Relaxed structures from a DFT study of Mg at the (11-22)[1-100] symmetric tilt grain boundary in hcp Ru

They can include metastable forms and reference structures, such as a clean host or a free molecule. Learned potentials proposed many of the starting structures, and made any amorphous part.

A slab (MgRu175, net moment 1 μB), relaxed in r2SCAN with the first 24 atoms held:
176
Lattice="9.3673 5.0477 0 0 10.0955 0 0 0 36.82" pbc="T T F"
Ru 3.11 3.058 16.586
Ru 3.917 5.582 16.586
Ru 8.601 5.582 16.586
Ru 3.11 8.106 16.586
Ru 7.793 8.106 16.586
Ru 3.917 10.629 16.586
Ru 8.601 10.63 16.586
Ru 7.793 13.153 16.586
Ru 0.765 2.327 17.836
Ru 1.579 4.851 17.836
Ru 6.262 4.851 17.836
Ru 0.765 7.375 17.836
Ru 5.448 7.375 17.836
Ru 1.579 9.899 17.836
Ru 6.262 9.899 17.836
Ru 5.448 12.423 17.836
Ru 3.112 3.066 19.086
Ru 3.915 5.59 19.086
Ru 8.599 5.59 19.086
Ru 3.112 8.114 19.086
Ru 7.795 8.114 19.086
Ru 3.915 10.637 19.086
Ru 8.599 10.637 19.086
Ru 7.795 13.161 19.086
Ru 1.539 1.993 6.498
Ru 0.804 4.513 6.497
Ru 5.488 4.513 6.497
Ru 1.539 7.041 6.498
Ru 6.223 7.041 6.498
Ru 0.804 9.56 6.497
Ru 5.488 9.56 6.497
Ru 6.223 12.088 6.498
Ru 3.141 3.807 7.473
Ru 3.887 6.331 7.471
Ru 8.57 6.331 7.472
Ru 3.141 8.855 7.473
Ru 7.825 8.855 7.473
Ru 3.887 11.379 7.472
Ru 8.57 11.379 7.472
Ru 7.825 13.902 7.473
Ru 0.764 3.061 8.645
Ru 5.447 3.061 8.645
Ru 1.58 5.585 8.644
Ru 6.264 5.585 8.644
Ru 0.764 8.108 8.645
Ru 5.447 8.108 8.645
Ru 1.58 10.633 8.644
Ru 6.264 10.633 8.644
Ru 3.132 2.359 9.763
Ru 3.895 4.882 9.761
Ru 8.579 4.882 9.761
Ru 3.132 7.406 9.763
Ru 7.815 7.407 9.763
Ru 3.895 9.93 9.761
Ru 8.579 9.93 9.761
Ru 7.815 12.454 9.763
Ru 0.779 1.607 10.931
Ru 1.565 4.131 10.931
Ru 6.248 4.131 10.931
Ru 0.779 6.655 10.931
Ru 5.463 6.655 10.931
Ru 1.565 9.179 10.931
Ru 6.249 9.178 10.931
Ru 5.463 11.703 10.931
Ru 3.905 3.428 12.053
Ru 3.122 5.951 12.052
Ru 7.806 5.951 12.052
Ru 3.905 8.475 12.053
Ru 8.589 8.475 12.053
Ru 3.122 10.999 12.052
Ru 7.805 10.999 12.052
Ru 8.589 13.523 12.053
Ru 1.561 2.684 13.21
Ru 0.783 5.208 13.21
Ru 5.466 5.208 13.21
Ru 1.561 7.732 13.21
Ru 6.245 7.731 13.21
Ru 0.783 10.256 13.21
Ru 5.466 10.256 13.21
Ru 6.245 12.779 13.21
Ru 3.119 4.49 14.332
Ru 7.803 4.49 14.332
Ru 3.91 7.013 14.333
Ru 8.593 7.013 14.333
Ru 3.119 9.537 14.332
Ru 7.803 9.537 14.332
Ru 3.91 12.06 14.333
Ru 8.593 12.06 14.333
Ru 1.58 1.245 15.513
Ru 0.765 3.768 15.511
Ru 5.448 3.768 15.511
Ru 1.58 6.293 15.513
Ru 6.263 6.293 15.513
Ru 0.765 8.816 15.511
Ru 5.448 8.816 15.511
Ru 6.263 11.34 15.513
Ru 1.581 1.254 20.162
Ru 0.763 3.776 20.162
Ru 5.446 3.776 20.165
Ru 1.581 6.302 20.161
Ru 6.265 6.302 20.161
Ru 0.762 8.823 20.164
Ru 5.447 8.825 20.163
Ru 6.264 11.349 20.163
Ru 3.121 4.499 21.343
Ru 7.805 4.498 21.343
Ru 3.909 7.021 21.341
Ru 8.592 7.02 21.341
Ru 3.122 9.546 21.345
Ru 7.804 9.545 21.343
Ru 3.908 12.067 21.342
Ru 8.592 12.067 21.341
Ru 1.563 2.693 22.46
Ru 0.783 5.217 22.461
Ru 5.465 5.217 22.462
Ru 1.563 7.742 22.462
Ru 6.244 7.742 22.463
Ru 0.782 10.266 22.462
Ru 5.466 10.264 22.465
Ru 6.248 12.788 22.461
Ru 3.907 3.422 23.621
Ru 3.123 5.95 23.614
Ru 7.805 5.952 23.618
Ru 3.908 8.479 23.618
Ru 8.591 8.474 23.618
Ru 3.123 11.004 23.621
Ru 7.807 10.998 23.617
Ru 8.592 13.522 23.617
Ru 1.562 9.205 24.748
Ru 6.246 9.201 24.747
Ru 0.786 1.63 24.755
Ru 1.56 4.152 24.754
Ru 6.242 4.151 24.757
Ru 0.783 6.678 24.752
Ru 5.467 6.668 24.76
Ru 5.467 11.727 24.752
Ru 3.125 2.352 25.903
Ru 3.907 4.87 25.886
Ru 8.592 4.865 25.886
Ru 3.122 7.396 25.883
Ru 7.809 7.393 25.891
Ru 3.906 9.928 25.907
Ru 8.591 9.915 25.887
Ru 7.803 12.438 25.888
Ru 1.559 5.611 27.048
Ru 6.253 5.617 27.041
Ru 0.789 8.128 27.038
Ru 0.791 3.093 27.051
Ru 5.458 3.09 27.061
Ru 5.478 8.13 27.05
Ru 1.559 10.669 27.061
Ru 6.231 10.663 27.055
Ru 3.114 8.819 28.147
Ru 3.116 3.81 28.176
Ru 3.924 6.297 28.155
Ru 8.624 6.322 28.176
Ru 7.788 8.841 28.17
Ru 3.921 11.345 28.197
Ru 8.602 11.366 28.18
Ru 7.798 13.906 28.164
Ru 1.506 2.006 29.348
Ru 5.472 4.546 29.323
Ru 0.806 4.551 29.334
Ru 1.536 7.062 29.326
Ru 6.226 7.062 29.34
Ru 0.797 9.574 29.338
Ru 6.286 12.092 29.287
Ru 5.5 9.593 29.358
Ru 7.83 5.246 30.323
Ru 3.133 5.291 30.312
Ru 3.906 7.754 30.294
Ru 8.56 7.779 30.319
Ru 3.077 10.181 30.322
Ru 7.844 10.295 30.331
Ru 8.574 12.833 30.324
Mg 3.984 2.647 30.709

A slab (MgRu176, net moment 0.1 μB), relaxed in r2SCAN with the first 24 atoms held:
177
Lattice="9.3673 5.0477 0 0 10.0955 0 0 0 36.82" pbc="T T F"
Ru 3.11 3.058 16.586
Ru 3.917 5.582 16.586
Ru 8.601 5.582 16.586
Ru 3.11 8.106 16.586
Ru 7.793 8.106 16.586
Ru 3.917 10.629 16.586
Ru 8.601 10.63 16.586
Ru 7.793 13.153 16.586
Ru 0.765 2.327 17.836
Ru 1.579 4.851 17.836
Ru 6.262 4.851 17.836
Ru 0.765 7.375 17.836
Ru 5.448 7.375 17.836
Ru 1.579 9.899 17.836
Ru 6.262 9.899 17.836
Ru 5.448 12.423 17.836
Ru 3.112 3.066 19.086
Ru 3.915 5.59 19.086
Ru 8.599 5.59 19.086
Ru 3.112 8.114 19.086
Ru 7.795 8.114 19.086
Ru 3.915 10.637 19.086
Ru 8.599 10.637 19.086
Ru 7.795 13.161 19.086
Ru 1.539 1.993 6.498
Ru 0.804 4.513 6.497
Ru 5.488 4.512 6.497
Ru 1.539 7.04 6.498
Ru 6.223 7.04 6.498
Ru 0.804 9.56 6.497
Ru 5.488 9.56 6.497
Ru 6.223 12.088 6.498
Ru 3.141 3.807 7.473
Ru 3.887 6.331 7.472
Ru 8.57 6.331 7.472
Ru 3.141 8.855 7.473
Ru 7.825 8.855 7.473
Ru 3.887 11.379 7.472
Ru 8.571 11.379 7.472
Ru 7.825 13.902 7.473
Ru 0.764 3.06 8.645
Ru 5.447 3.061 8.645
Ru 1.58 5.585 8.644
Ru 6.264 5.585 8.644
Ru 0.764 8.108 8.645
Ru 5.447 8.108 8.645
Ru 1.58 10.633 8.644
Ru 6.264 10.633 8.644
Ru 3.132 2.359 9.763
Ru 3.895 4.882 9.761
Ru 8.579 4.882 9.761
Ru 3.132 7.406 9.763
Ru 7.815 7.406 9.763
Ru 3.895 9.93 9.761
Ru 8.579 9.93 9.761
Ru 7.815 12.454 9.763
Ru 0.779 1.607 10.931
Ru 1.565 4.131 10.931
Ru 6.249 4.131 10.931
Ru 0.779 6.655 10.931
Ru 5.463 6.655 10.931
Ru 1.565 9.178 10.931
Ru 6.249 9.178 10.931
Ru 5.463 11.703 10.931
Ru 3.905 3.427 12.053
Ru 3.122 5.951 12.052
Ru 7.806 5.951 12.052
Ru 3.905 8.475 12.053
Ru 8.589 8.475 12.053
Ru 3.122 10.999 12.052
Ru 7.806 10.999 12.052
Ru 8.589 13.523 12.053
Ru 1.561 2.684 13.21
Ru 0.783 5.208 13.21
Ru 5.466 5.208 13.21
Ru 1.561 7.731 13.21
Ru 6.245 7.731 13.21
Ru 0.783 10.256 13.21
Ru 5.466 10.256 13.21
Ru 6.245 12.779 13.21
Ru 3.119 4.49 14.332
Ru 7.803 4.49 14.332
Ru 3.91 7.012 14.333
Ru 8.593 7.012 14.333
Ru 3.119 9.537 14.332
Ru 7.803 9.537 14.332
Ru 3.91 12.06 14.333
Ru 8.594 12.06 14.333
Ru 1.579 1.245 15.513
Ru 0.765 3.768 15.511
Ru 5.448 3.768 15.511
Ru 1.58 6.293 15.513
Ru 6.263 6.293 15.513
Ru 0.765 8.816 15.511
Ru 5.448 8.816 15.511
Ru 6.263 11.34 15.513
Ru 1.581 1.254 20.162
Ru 0.762 3.777 20.163
Ru 5.446 3.777 20.163
Ru 1.581 6.301 20.162
Ru 6.264 6.302 20.162
Ru 0.763 8.824 20.163
Ru 5.446 8.825 20.163
Ru 6.264 11.349 20.162
Ru 3.121 4.498 21.344
Ru 7.805 4.498 21.344
Ru 3.908 7.021 21.343
Ru 8.591 7.02 21.343
Ru 3.121 9.545 21.344
Ru 7.804 9.546 21.343
Ru 3.908 12.069 21.342
Ru 8.591 12.069 21.343
Ru 1.563 2.693 22.461
Ru 0.782 5.218 22.461
Ru 5.465 5.218 22.462
Ru 1.563 7.74 22.462
Ru 6.247 7.739 22.461
Ru 0.783 10.264 22.462
Ru 5.466 10.265 22.461
Ru 6.247 12.79 22.46
Ru 3.907 3.427 23.619
Ru 3.123 5.952 23.619
Ru 7.806 5.951 23.621
Ru 3.907 8.475 23.619
Ru 8.59 8.475 23.619
Ru 3.122 10.999 23.619
Ru 7.805 10.999 23.619
Ru 8.589 13.523 23.618
Ru 0.783 1.631 24.753
Ru 1.56 4.155 24.75
Ru 6.242 4.154 24.753
Ru 0.783 6.679 24.753
Ru 5.468 6.677 24.756
Ru 1.561 9.203 24.751
Ru 6.243 9.201 24.752
Ru 5.467 11.726 24.753
Ru 3.121 2.343 25.892
Ru 3.907 4.869 25.891
Ru 8.592 4.869 25.897
Ru 3.12 7.394 25.889
Ru 7.807 7.39 25.895
Ru 3.907 9.916 25.89
Ru 8.592 9.916 25.889
Ru 7.805 12.443 25.887
Ru 0.782 3.093 27.043
Ru 0.791 8.14 27.049
Ru 5.473 8.137 27.049
Ru 5.471 3.089 27.05
Ru 1.555 5.615 27.057
Ru 6.241 5.614 27.058
Ru 1.552 10.669 27.054
Ru 6.239 10.662 27.051
Ru 7.78 8.853 28.147
Ru 3.111 3.795 28.174
Ru 3.924 6.312 28.172
Ru 8.605 6.31 28.191
Ru 3.103 8.834 28.165
Ru 3.924 11.372 28.174
Ru 8.607 11.359 28.172
Ru 7.79 13.879 28.173
Ru 1.56 2.036 29.33
Ru 0.793 4.531 29.345
Ru 5.474 4.535 29.344
Ru 1.547 7.048 29.34
Ru 6.228 7.06 29.348
Ru 0.809 9.557 29.342
Ru 5.494 9.586 29.341
Ru 6.228 12.111 29.344
Ru 3.891 2.717 30.337
Ru 7.805 5.245 30.334
Ru 3.149 5.25 30.324
Ru 3.888 7.783 30.32
Ru 8.55 7.812 30.339
Ru 3.163 10.287 30.331
Ru 7.823 10.295 30.319
Ru 8.559 12.822 30.327
Mg 0.762 0.855 31.668
